Crystal; Symmetry; System; Functional; Remark; Result
hexagonal AgAlY; P6̄m2, #187; -; r²SCAN+SOC; -; density of states within about 0.4 eV of the Fermi level 0.517 states/eV per atom
hexagonal Fe₅Si₃; P6₃/mcm, #193; Ru_Fe defect (8-fold site), 1 out of 20; MGGAC; -; "density of states within about 0.4 eV of the Fermi level 0.655 states/eV per atom; spin polarisation near the Fermi level -61.20 %; net spin moment of the cell 38.23 μB; largest spin moment on one atom 2.443 μB"
rhombohedral CHf₂Mg; R3̄m, #166; N_C defect, 1 out of 13; MVS; -; density of states within about 0.4 eV of the Fermi level 0.377 states/eV per atom
monoclinic C₇Nb₂PSi₂Ta₄; Pm, #6; pair in the close arrangement; DFT-r2SCAN; -; density of states within about 0.4 eV of the Fermi level 0.279 states/eV per atom
CaIr4Zn8; I4/mmm; -; DFT-PBEsol; -; density of states within about 0.4 eV of the Fermi level 0.391 states/eV per atom
orthorhombic FeIrPtV; Pmmm, #47; Os_Fe defect, 1 out of 8; OFR2; doubtful; "density of states within about 0.4 eV of the Fermi level 0.705 states/eV per atom; spin polarisation near the Fermi level -40.66 %; net spin moment of the cell 12.21 μB; largest spin moment on one atom 2.750 μB"
triclinic C₆Nb₂Ta₃Ti; P1, #1; -; HISS; -; density of states within about 0.4 eV of the Fermi level 0.257 states/eV per atom
L12 Cu₃Pd; -; Sc_Pd defect, 1 out of 8; DFT-PBEsol; -; density of states within about 0.4 eV of the Fermi level 0.373 states/eV per atom
L10 NiPt; P4/mmm, #123; Ti_Ni defect, 1 out of 16; DFT-PBEsol; -; "density of states within about 0.4 eV of the Fermi level 1.431 states/eV per atom; spin polarisation near the Fermi level -31.72 %; net spin moment of the cell 13.47 μB; largest spin moment on one atom 0.665 μB"
trigonal Al₅Cu; P3̄m1, #164; -; DFT-r2SCAN; -; density of states within about 0.4 eV of the Fermi level 0.373 states/eV per atom
monoclinic MoReS₃Te; Pm, #6; -; LDA (VWN); -; density of states within about 0.4 eV of the Fermi level 0.577 states/eV per atom
orthorhombic Co₂Ge₂Zr; Fmmm, #69; -; DFT-HSE06; -; "density of states within about 0.4 eV of the Fermi level 0.337 states/eV per atom; shear modulus (Hill average) 102.3 GPa; Young's modulus (Hill average) 258.6 GPa; elastic constant C11 298.2 GPa; elastic constant C12 125.1 GPa; elastic constant C13 120.5 GPa"
tetragonal ordered Fe₃Ga₀.₅Al₀.₅; P4/mmm, #123; -; DFT (LDA); -; "density of states within about 0.4 eV of the Fermi level 0.858 states/eV per atom; spin polarisation near the Fermi level -21.75 %; largest spin moment on one atom 2.258 μB"
titanium aluminium carbide 312 MAX phase; -; Mg_Ti defect (6-fold site), 1 out of 24; DFT-r2SCAN; -; density of states within about 0.4 eV of the Fermi level 0.291 states/eV per atom
IrCoCu2Al6; P3m1; Ni substituting for Cu (next to 8 Al and 3 Co), 25% Ni; r²SCAN+rVV10; -; density of states within about 0.4 eV of the Fermi level 0.331 states/eV per atom
CoAl5; I4/mcm; neutral Co vacancy, 24-atom cell; r²SCAN+rVV10; -; density of states within about 0.4 eV of the Fermi level 0.314 states/eV per atom